First-principles data

Compound	Symmetry	Case	Method	Result
Ti5Co4Pt	P4/mmm	-	PBEsol+DMFT	largest lasting moment of a d shell in the paramagnet 0.369 μB; largest instantaneous moment of a d shell 1.635 μB; mass enhancement of the quasiparticles 1.469
tetragonal NiPd2Fe	P4/mmm, No. 123	-1% biaxial strain in the (001) plane	PBEsol+DMFT	largest lasting moment of a d shell in the paramagnet 2.863 μB; largest instantaneous moment of a d shell 2.994 μB